DFT results

Q: What does PBEsol (partly with r2SCAN force constants) + T-matrix and Boltzmann transport give for Er<sub>Ga</sub> in Ga1 In1 O4 Zn1 [R3m, No. 160] (chemically ordered cell with 1 × 10²⁰ neutral defects per cm³, at 300 K within the relaxation time approximation) (remark: the same calculation in r2SCAN missed its lab check; the real, disordered material conducts heat much less well)?
A: The phonon mean free path ℓ at which the normalised accumulated κ is 50% is 200 nm.